| Crystal | Symmetry | Case | Method | Result |
|---|---|---|---|---|
| Dy$_3$GaS$_6$ | #36 | at T = 300 K | r2SCAN meta-GGA | phonon frequency below which 50% of the heat is carried 38 cm⁻¹; phonon frequency below which 90% of the heat is carried 85 cm⁻¹ |
| GaAl3As4 | P-43m | - | r²SCAN+SOC | intrinsic σ/τ at 900 K 0.00080 ×10¹⁸ per Ω m s |
| BaAsF | #63 | - | HSE06+SOC | intrinsic carrier concentration n$_i$ at room temperature 1.4e+21 per cm³; intrinsic carrier concentration n$_i$ at T = 600 K 1.4e+21 per cm³; intrinsic carrier concentration n$_i$ at T = 900 K 1.4e+21 per cm³ |
| cubic Mg$_2$Sn | - | hole carriers | HSE06+SOC | largest ratio of power factor to scattering time at room temperature with a thermopower of at least 100 μV/K in magnitude 5.6 ×10¹⁰ W/(m K² s); largest ratio of power factor to scattering time at 600 K with a thermopower of at least 100 μV/K in magnitude 23 ×10¹⁰ W/(m K² s); largest ratio of power factor to scattering time at 900 K with a thermopower of at least 100 μV/K in magnitude 49 ×10¹⁰ W/(m K² s) |
| CaMg2BiP | P3m1 | - | r²SCAN and r²SCAN+rVV10 | frequency of the highest polar LO mode 333 cm⁻¹ |
| AlAsO$_4$ | #65 | at T = 600 K | r2SCAN meta-GGA | frequency below which phonons contribute 50% of κ$_L$ in 100 nm grains 206 cm⁻¹; frequency below which phonons contribute 90% of κ$_L$ in 100 nm grains 482 cm⁻¹ |
| Na$_2$LiIrO$_4$ | #10 | at T = 300 K | r2SCAN meta-GGA | phonon frequency below which 50% of the heat is carried 100 cm⁻¹; phonon frequency below which 90% of the heat is carried 318 cm⁻¹ |
| YbAl$_2$S$_4$ | #66 | at T = 300 K | r2SCAN meta-GGA | intragranular κ$_{lat}$ along the a axis (grain size 100 nm) 4.6 W/m-K; single-grain lattice thermal conductivity κ$_l$ (b axis, 100 nm grain) 1.2 W/m-K; lattice thermal conductivity κ$_L$ of an individual 100 nm crystallite along the c axis 1.1 W/m-K |
| Y2MgZrO6 | P21/c | - | r2SCAN meta-GGA | electron Fröhlich parameter α$_e$ 3.37; electron polaron binding energy 247 meV; electron polaron mass 2.9 m_0; valence-band Fröhlich constant 4.74; polaronic binding energy of a hole 362 meV; average energy of the polar longitudinal-optic modes 70 meV |
| Cs$_2$SrPuO$_6$ | #225 | at T = 300 K | r2SCAN meta-GGA | median heat-carrier MFP 27 nm; median group velocity of heat-carrying phonons 2.1 km s⁻¹; median relaxation time of heat-carrying phonons 13 ps |
| BaMg$_2$F$_6$ | #123 | - | r2SCAN meta-GGA | average Ba vibrational frequency ω$_{av}$ 119 cm⁻¹; average Mg vibrational frequency ω$_{av}$ 334 cm⁻¹; average F vibrational frequency ω$_{av}$ 273 cm⁻¹ |
| ZrMoP | #189 | - | r2SCAN meta-GGA | square root of the c-axis mean-square displacement (MSD) of Zr at 298 K 0.054 Å; √⟨u_⊥c²⟩ of Zr at 298 K 0.060 Å; square root of the c-axis mean-square displacement (MSD) of Mo at 298 K 0.056 Å; √⟨u_⊥c²⟩ of Mo at 298 K 0.049 Å; square root of the c-axis mean-square displacement (MSD) of P at 298 K 0.058 Å; √⟨u_⊥c²⟩ of P at 298 K 0.061 Å |
| monoclinic wolframite-type CuWO$_4$ | - | at T = 600 K | r2SCAN meta-GGA | κ$_L$ along a 3.6 W/m-K; b-axis lattice thermal conductivity 3.3 W/m-K; lattice part of the thermal conductivity along c 3.5 W/m-K |
| BaB$_2$S$_6$ | #64 | at T = 600 K | r2SCAN meta-GGA | median heat-carrier MFP 3.3 nm; median group velocity of heat-carrying phonons 1.8 km s⁻¹; median relaxation time of heat-carrying phonons 1.6 ps |
| Ti$_8$C$_5$ | #166 | at T = 600 K | r2SCAN meta-GGA | cubic force at classical thermal amplitudes (% of harmonic) 16; 4ph percentage of the scattering rate of heat-carrying modes 3; percentage of lattice thermal conductivity from wave-like tunnelling 1 |
| Sr$_3$InP$_3$ | #62 | - | r²SCAN+rVV10 | specific heat at constant volume at 298 K 0.349 J g⁻¹ K⁻¹ |